Within r2SCAN, an interstitial fluorine atom (Fᵢ) in manganese iron germanide Mn₃Fe₂Ge₃ (P6₃/mcm, hexagonal) is found to have a binding energy E_b of one inserted F atom of 2.62 eV, an excess volume of the cell with one added F atom over the pristine cell of 11.5 Å³ and a total magnetic moment of the cell with one extra F atom relative to the pristine cell of 1.67 μ_B.
An interstitial fluorine atom (Fᵢ) in strontium tungsten oxide Sr₃W₂O₉ (C2/c, monoclinic) was studied in r2SCAN (remark: with the framework broken), where its binding energy E_b of one inserted F atom equals 1.00 eV.